Q: What does r²SCAN+rVV10 give for the reaction Al* + 3 F* + 2 HNMe2(g) → Al vacancy + AlF(NMe2)2(g) + 2 HF(g) at a top Al atom (originally bonded to 5 F) on α-AlF3(01-12) at its fivefold site (1.92 nm² cell) (remark: this method missed its lab check on which materials etch)?
A: The overall energy of reaction per atom etched is 7.71 eV.

Q: What does LAK on r²SCAN geometries give for a Ga atom (bonded to 4 O at 1.84 to 1.89 Å) (the higher in coupling of 2 such) in In-Ga-O in the amorphous phase (In:Ga at. ratio 1:1) (sample 4, generated by quenching, no defect introduced) (remark: such values missed their lab check; a learned potential made the glass)?
A: The ⁷¹Ga NMR quadrupolar coupling parameter C_Q is 14.3 MHz.

Q: What does B2GP-PLYP-D3(BJ)//ωB97X-D3(BJ) give for gaseous W(PF3)3 (name: tris(trifluorophosphine)tungsten) (remark: not checked against measurements)?
A: The IP_vert is 8.87 eV, the adiabatic ionization potential is 8.31 eV, the vertical electron affinity is 2.11 eV, the EA_ad is 2.30 eV and the negative-ion vertical detachment energy is 2.47 eV.

Q: What does r²SCAN+rVV10 give for pseudomorphic osmium on gold (111) (remark: this method missed its lab check on wetting)?
A: The per-atom energy of deposited monolayer 1 relative to the unstrained bulk metal (negative if the film wets the substrate) is 2.38 eV, the ΔE_f (ML 2) per atom vs. unstrained bulk metal is -0.32 eV, the ΔE_f (ML 3) per atom vs. unstrained bulk metal is 0.16 eV, the surface energy change Δγ at 1 ML, with the film metal referenced to its bulk is 5.24 J m-2, the binding energy per atom of the first monolayer relative to free atoms (positive = bound) is 6.18 eV and the burial energy per atom of the first monolayer, below the substrate's top layer is -0.58 eV.

Q: What does rev-vdW-DF2 give for Co(ads) on CoSi2(111) (Si termination, O precoverage 8.1 nm⁻²) (in-plane cell area 1.12 nm²) (remark: this method missed its lab check on clean surfaces; the surface itself rearranges; the layer rearranges into a lower form than its reference; the layer has a lower arrangement that the search missed; the search may have missed a lower arrangement of the layer; may include a further rebuilding of the surface)?
A: The E_f vs. bulk Co is -0.73 eV and the adsorption energy relative to that on the clean surface (positive = destabilized) is -0.49 eV.

Task: estimate the r²SCAN+rVV10 result for the etch step (*Si)2SiCl2 + Cl2(g) → (*Si)SiCl3 + *SiCl (Cl2 breaking the Si-Si back bond; once the site has reacted with 1 Cl2) on Cl-terminated Si(100)-(2×1), one Cl per dimer atom (surface area of 1.18 nm² per cell) (remark: includes the strain of a crowded layer).
Answer: ΔZPE of activation from the adsorbed state 0.00 eV, ΔZPE‡ (separated reactants → TS) 0.01 eV, zero-point correction to the adsorption energy before reaction 0.01 eV and change in zero-point energy from the separated reactants to the product 0.05 eV

Task: estimate the r²SCAN result for a Zn atom (bonded to 4 O and 1 H; to 4 O without the defect; 1.87 Å from the defect) at interstitial H (charge -1; as H on metal; nearest metals Zn at 1.7 Å, Zn at 1.9 Å, In at 2.2 Å, Ga at 2.7 Å and Ga at 3.1 Å) in non-crystalline InGaZnO4 formed by cooling at 3 kelvin per picosecond (remark: such values missed their lab check; a learned potential made the glass; usually not the lowest form at this charge; includes a lasting rearrangement of the glass).
Answer: zinc-67 quadrupolar coupling C_Q -12.2 MHz and asymmetry parameter of the nuclear quadrupole interaction 0.56

Task: estimate the HSE result for W substituting for Ga, with H added, near the a-HfO2/a-InGa3Zn2O8 interface (4.0 Å into the a-InGa3Zn2O8 from interface 1) (remark: one site in one model).
Answer: net spin magnetic moment in charge state +4 0.00 μ_B